Computed values

trigonal TiSnS₄ in No. 164 by vdW-DF => heat of formation -1.07 eV per atom
cotunnite-type calcium dihydride by PW91 (remark: doubtful: it includes the strain energy of another functional's geometry) => heat of formation -0.59 eV per atom; vs measured: formation enthalpy -186.2 kJ/mol (298 K)